Simulation summary

Task: estimate the CHGNet 0.3.0 (machine-learned potential) result for Sc3CoPt2 [P4/mmm] (remark: doubtful: it relaxed to a cell whose proportions differ from the given one's by over 8%).
Answer: cell volume per atom 17.1 Å3/atom

Q: What does N12 give for orthorhombic Al1 C1 N4 Zr4 [Imm2, orthorhombic]?
A: The average DOS within approximately ±0.2 eV of the Fermi level is 0.239 states/eV per atom.